Simulation summary

LDA predicts that CuAgGa2O4 (space group P3m1) (2 + 2 superlattice) has a cell volume per atom of 12 Å3/atom. LDA predicts that a 2D sheet of Ge1 Sb1 Sc1 Se4 (remark: doubtful) has an electron affinity (EA) of 5.1 eV.